{"formula": "monoclinic Y3LuB4", "sg": "Cm, #8", "case": "+1.6% isotropic strain within the (001) plane", "xc": "HSE06", "volume [Å³/atom]": 18.4}
{"formula": "hexagonal LaCuP", "sg": "P63/mmc, #194", "case": "lattice fixed to that of LaRhP", "xc": "r²SCAN", "Drude plasma energy (mean over directions) [eV]": 3.255, "Drude plasma energy (in the basal plane) [eV]": 3.644, "Drude plasma energy (along c) [eV]": 2.286, "resistivity times mean free path, ρλ (mean over directions) [10⁻¹⁶ Ω m²]": 15.78, "resistivity times mean free path, ρλ (in the basal plane) [10⁻¹⁶ Ω m²]": 13.36, "resistivity times mean free path, ρλ (along c) [10⁻¹⁶ Ω m²]": 24.75}